{"formula": "V₄MgC₂Sb", "sg": "P-6m2, No. 187", "xc": "mBEEF", "remark": "doubtful: it includes the strain energy of another functional's geometry", "E_form [eV/atom]": -0.28}
{"formula": "Si₂SSe₃", "sg": "C2, No. 5", "xc": "DFT-PBEsol", "E_form [eV/atom]": -0.47}
{"formula": "YPt₅Te", "sg": "P4/mmm, No. 123", "xc": "DFT-HSE06", "E_form [eV/atom]": -0.77}
{"formula": "MnFe₂ZnN", "sg": "P4/mmm, No. 123", "xc": "vdW-DF-C09", "remark": "doubtful: it includes the strain energy of another functional's geometry", "E_form [eV/atom]": -0.26}
{"formula": "TiNbAl₆", "sg": "P4/mmm, No. 123", "xc": "DFT (LDA)", "E_form [eV/atom]": -0.43}
{"formula": "YAgGe", "sg": "P63mc", "xc": "DFT (LDA)", "E_form [eV/atom]": -0.72}
{"formula": "NiAl", "sg": "P213", "observed": "NiAl (B2, Pm-3m): formation enthalpy = -120 kJ/mol", "xc": "RPA@r²SCAN", "E_form [eV/atom]": -0.56}
{"formula": "CuRhS₂", "sg": "R-3m, No. 166", "xc": "SevenNet-l3i5 (machine-learned potential)", "E_form [eV/atom]": -0.33}
{"formula": "ZnGa2SeS3", "sg": "Cm", "xc": "DFT-r2SCAN", "E_form [eV/atom]": -0.86}
{"formula": "Ti₂SnC", "sg": "R3m, No. 160", "xc": "LAK", "remark": "doubtful: it includes the strain energy of another functional's geometry", "E_form [eV/atom]": -0.65}
{"formula": "NbPt", "sg": "P4/mmm, No. 123", "xc": "DFT-r2SCAN", "E_form [eV/atom]": -0.70}
{"formula": "InGa₃P₂Sb₂", "sg": "P3m1, No. 156", "xc": "r²SCAN+D3(BJ)-ATM", "E_form [eV/atom]": -0.26}